Zn5Tl2S8 (space group I-4m2) / DFT (LDA) / calculated band gap: 0.59 eV
rutile SnO2 (space group P42/mnm), -0.75% biaxial strain in the (100) plane / PBEsol+D3(BJ)-ATM+SOC / energy relative to the unstrained cell: 1.080 meV/atom / mean in-plane stress, positive in tension: -1.906 GPa
cubic gallium arsenide, +2% (110) biaxial strain, out-of-plane dimension fixed / hybrid DFT (HSE06) / calculated band gap: 0.96 eV; vs measured: unstrained GaAs (sphalerite, F-43m): band gap 1.42 eV (298 K)
tetragonal RuAg (space group P4/mmm, no. 123) / DFT (LDA) / calculated band gap: 0.00 eV
Au (space group Fm-3m), +1.5% uniaxial strain along [111] / WC / resistivity times mean free path, ρλ (in the basal plane): 8.446 10⁻¹⁶ Ω m² / resistivity times mean free path, ρλ (along c): 8.551 10⁻¹⁶ Ω m²
tetragonal ZnRu2B2 (space group P4/mbm, no. 127) / r2SCAN+SOC / volume: 10.2 Å³/atom
monoclinic AgInSO5 (space group C2/c, no. 15) / DFT (r2SCAN) / volume: 13.3 Å³/atom
rhombohedral Pb2CdSnTe4 (space group R3m, no. 160) / DFT (r2SCAN) / lattice constant a: 4.518 Å / lattice constant c: 44.05 Å / density: 7.395 g/cm³ / mean distance to the nearest neighbour: 3.163 Å / shortest distance from Pb to its first shell of neighbours: 3.231 Å / longest distance from Pb to its first shell of neighbours: 3.272 Å
orthorhombic NaLi2Zr3Rh3Sn3 (space group Imm2, no. 44), under 3 GPa / PET-MAD-S 1.6+D3(BJ) (machine-learned potential) / volume: 16.6 Å³/atom
MgTe (space group R3m), at 1.5 GPa / DFT (PBEsol) (remark: without LO-TO splitting) / top optical phonon: 282 cm-1
Ni2Cl5F3 (space group Cm), on the lattice of Pd2Cl5F3 / MACE-MPA-0 (machine-learned potential) (remark: without LO-TO splitting) / top optical phonon: 545 cm-1
cubic potassium tantalate, uniaxially strained by +0.5% along [110] / mBJ / calculated band gap: 3.46 eV; vs measured: unstrained KTaO3 (perovskite, Pm-3m): band gap 3.5 eV (approximate)
orthorhombic LaYIn2S6 (space group Pmn21, no. 31) / DFT (r2SCAN) / mean electronic relative permittivity: 7.307 / long-wavelength refractive index (mean over directions): 2.703
hexagonal TiAg (space group P-6m2, no. 187), (1,1) superlattice / DFT (r2SCAN) / resistivity times mean free path, ρλ (along c): 8.791 10⁻¹⁶ Ω m²
trigonal RbLiGeF6 (space group P312, no. 149), +3.6% shear, axes [0001] and [1-100] / DFT (r2SCAN) / lowest optical phonon at the zone centre (negative if imaginary): 58.41 cm⁻¹ / mean electronic relative permittivity: 1.866 / long-wavelength refractive index (mean over directions): 1.366
orthorhombic Ba2Mg2SeS3 (space group Pmm2, no. 25) / DFT (PBEsol) / static permittivity: 14.1
orthorhombic Hf2SnSiO8 (space group Cmm2, no. 35), in the unit cell of Hf2SnTiO8 / LAK / calculated band gap: 3.28 eV
tetragonal MgAg2SiS4 (space group I-42m, no. 121), under 4 GPa / hybrid DFT (HSE06) / volume: 20.6 Å³/atom
orthorhombic SnGe2N4 (space group Imma, no. 74) / DFT (PBEsol) / hole mass (harmonic mean over directions): 0.706 m_e / shear modulus (Hill average): 138.3 GPa / Young's modulus (Hill average): 339.0 GPa / Poisson's ratio (Hill average): 0.226 / Vickers hardness (empirical estimate): 20.89 GPa
Sc2SiO5 (space group Cmc21) / DFT (PBEsol) / lowest optical phonon at the zone centre (negative if imaginary): 130.3 cm⁻¹
InGeCrF6 (space group P3), -1.5% uniaxial strain along [11-20] / r2SCAN+rVV10 (remark: doubtful) / lowest optical phonon at the zone centre (negative if imaginary): 51.48 cm⁻¹
orthorhombic SrMgAgAl2 (space group Imm2, no. 44) / DFT (PBEsol) / lowest optical phonon at the zone centre (negative if imaginary): 92.54 cm⁻¹ / electron-phonon coupling constant λ: 0.351 / electrons' mean free path at 300 K: 9.587 nm
Sc5Nb2O12 (space group C2/m), -1.5% biaxial strain in the (100) plane / r2SCAN+D3(BJ) / volume: 11.3 Å³/atom
rhombohedral Au2InSnSb2 (space group R3m, no. 160) / PET-OMat-S (machine-learned potential) / lowest optical phonon at the zone centre (negative if imaginary): 29.64 cm⁻¹